Calculated properties

crystal  symmetry  case  experiment  theory  remark  result
MnLiSrAs2  I-4m2, tetragonal  -  -  WC  -  calculated bandgap energy 0.00 eV
hexagonal BN  -  uniaxial [1-100] strain of +0.8%  unstrained BN (hexagonal, P63/mmc): band gap = 5.8 eV (direct)  GFN1-xTB (tight binding)  -  calculated bandgap energy 3.33 eV
MnCdO2  C2/m, monoclinic  -  -  PBE  -  lattice parameter a 5.662 angstrom; cell length b 3.228 angstrom; c-axis lattice parameter 5.757 angstrom; ρ 6.702 g cm⁻³; ⟨d_NN⟩ 2.243 angstrom; β angle of the conventional unit cell 110.2 °
AlTa3C2 MAX phase  -  +3.6% equibiaxial strain in (0001)  -  r²SCAN  -  calculated bandgap energy 0.00 eV
InSb  -  -  bulk modulus = 47 GPa (zincblende)  r²SCAN+D3(BJ)  -  bulk modulus K 45 GPa
Al3Ni  Imm2, orthorhombic  -  -  PBE  -  average DOS within approximately ±0.2 eV of the Fermi level 0.393 states/eV per atom; mean carrier speed at the Fermi energy 7.000 10⁵ m/s; polarization-averaged intraband plasma energy 6.693 eV; orientation-averaged ρλ product 9.490 10⁻¹⁶ Ω m²
TiZnO3  Pna2_1, orthorhombic  +3% equibiaxial strain in (001)  -  PBE  -  wavenumber of the lowest-lying optical phonon at the Brillouin zone centre (negative if imaginary) 67.42 cm⁻¹
Al2YLaO6  P4/mmm, tetragonal  -  -  r²SCAN  -  electron effective mass m* 0.51 m₀
rock salt SrO  -  -  shear modulus = 60.7 GPa (240 K, Hill average of single-crystal elastic constants), Young's modulus = 143 GPa (cubic, 293 K, polycrystal average from single-crystal data), C11 = 173 GPa (NaCl type, single crystal, 298 K), C12 = 46 GPa (298 K), C44 = 59 GPa (cubic, single crystal, 300 K)  rigid-ion Morse (force field)  -  shear modulus (VRH average) 41.56 GPa; E_VRH 105.5 GPa; C11 171.5 GPa; C12 28.42 GPa; C44 28.41 GPa
MnCl2  C2/m, monoclinic  -  -  rev-vdW-DF2  doubtful  electron effective mass m* 2.26 m₀
Nb3CN2  C2/m, monoclinic  uniaxial [001] strain of +1.2%  -  r²SCAN  -  lattice parameter a 16.30 angstrom; cell length b 3.119 angstrom; c-axis lattice parameter 5.512 angstrom; ρ 8.025 g cm⁻³; ⟨d_NN⟩ 2.190 angstrom; shortest C nearest-neighbour distance 2.171 angstrom
CaCu5  P6/mmm  -  -  LDA  -  average DOS within approximately ±0.2 eV of the Fermi level 0.440 states/eV per atom